First-principles data

Within PBE+D3, tetragonal MgCdSi2As4 (I-4) is found to have a formation energy per atom of -0.24 eV atom⁻¹. Within MACE-MPA-0 (machine-learned potential), triclinic ZrSnGeSiO8 (P-1) is found to have a formation energy per atom of -2.38 eV atom⁻¹. Pb3ZrHf2O9 (Amm2) was studied in rSCAN (remark: doubtful: it includes the strain energy of another functional's geometry), where its formation energy per atom equals -2.83 eV atom⁻¹. Within DFT-PBE, Al12As9SbP2 (Pm) is found to have a formation energy per atom of -0.47 eV atom⁻¹. cubic Sr2ZrNbO6 (Fm-3m) was studied in DFT-PBEsol, where its formation energy per atom equals -3.12 eV atom⁻¹. Ti2AlAs (Imm2) was studied in DFT-PBE, where its formation energy per atom equals -0.50 eV atom⁻¹. tetragonal HfZrN2 (P4/mmm) was studied in PET-MAD-S 1.6 (machine-learned potential), where its formation energy per atom equals -1.94 eV atom⁻¹. monoclinic WMoO6 (P2_1/m) was studied in rev-vdW-DF2, where its formation energy per atom equals -2.15 eV atom⁻¹.